Computed values

At the HSEsol level, GaZnMg in P63/mmc shows a calculated band gap of 0.00 eV.

According to HSE06, ordered AlP0.4As0.2Sb0.4 in R3m (ordered, space group R3m, 43% unlike pairs) has a calculated band gap of 1.19 eV.

At the QSGW level, MgSnPbTe3 in Imm2 shows a calculated band gap of 0.49 eV.

At the DD-r²SCANH level, Al4SnSiTe2 in I-4 (on the lattice of Al4SnSiSe2) shows a calculated band gap of 1.33 eV.

According to HSE06, PdAu4FeSb in P4/mmm (remark: not the ground state) has a calculated band gap of 0.00 eV.

According to GW (G₀W₀@r²SCAN), ordered ZnSe0.2Te0.8 in Cm has a calculated band gap of 2.34 eV.

At the HSE06 level, BiAg3O4 in Amm2 shows a calculated band gap of 0.00 eV.

At the optB88-vdW level, MoSeTe in Pm (-1% biaxial strain parallel to (001)) shows a calculated band gap of 0.00 eV.

According to WC, PbInScCl6 in P312 (with the lattice vectors of ScInPbBr6) has a calculated band gap of 3.20 eV.

According to evGW@r²SCAN, NbTlAg2O4 in I-42m (with the lattice vectors of Na2TlNbO4) has a calculated band gap of 3.67 eV.

According to HSE06, IrSbTe in P213 (ε_biax = +2% in the (111) plane, all other strains zero) has a calculated band gap of 1.24 eV.

At the HSE06 level, Al5Rh6Ta in Cmmm shows a calculated band gap of 0.00 eV.

According to HSE06, LaMg4Sr3 in P4/mmm has a calculated band gap of 0.00 eV.

At the v2-sregTM level, LaGaAsBi in C2221 (at 2 GPa) shows a calculated band gap of 0.00 eV.

According to PBEsol+D3(BJ), ordered MgSe0.5S0.5 in P-4m2 (-1% strain applied along the [100] axis) has a calculated band gap of 2.78 eV.

According to HSE06, CrCs2F2I4 in I4/mmm has a calculated band gap of 0.00 eV.

According to vdW-DF2, C2H3P in Cmc21 (with the lattice vectors of C2H3As) has a calculated band gap of 3.45 eV.

According to r²SCAN, InZnLa in P63mc has a calculated band gap of 0.00 eV.

At the TPSSh level, ordered Cd0.5Hg0.5Se0.5Te0.5 in P3m1 shows a calculated band gap of 0.00 eV.

At the r²SCAN level, CuCo3CaB in P6/mmm shows a calculated band gap of 0.00 eV.

At the HISS level, Al3Co2Cu in I4/mmm (applied [100]–[001] shear of +4.5%) shows a calculated band gap of 0.00 eV.

According to HSE06, CdCo2RhSc4 in R-3m has a calculated band gap of 0.00 eV.

According to TASK, Cd2MgTe3 in C222 (ordered, space group C222, 13% unlike pairs) has a calculated band gap of 1.87 eV.

According to r²SCAN, NiPdZr2Si4 in Pm has a calculated band gap of 0.00 eV.